polar orthorhombic (Pca21) HfO2 with N on 3.12% of the anion sites and compensating vacancies on 1.56% of the O sites, (111) film at 0% biaxial strain, Hf32O61N2 cell, uniform polarization reversal through the tetragonal structure; r2SCAN (remark: not checked against measurements); ΔE_sw (switching barrier): 72.2 meV per formula unit; energy offset of the reversed-polarization state from the starting state, without dopant migration: 14.0 meV per formula unit; P_sp (half the switching charge along c): 48.4 μC cm⁻²
interstitial H near the interface of Al2O3 on Al0.25Ga0.75N(0001), 2.4 Å into the Al0.25Ga0.75N from interface 2, the N face, (000-1), of Al0.25Ga0.75N against Al2O3, bonded to 1 N at charge +1, bonded to 2 Al + 1 Ga at charge -1; HISS (remark: one site in one model; the same calculation in HSE06 missed its lab check); ε(+1/-1) − E_VBM, Al0.25Ga0.75N: 3.78 eV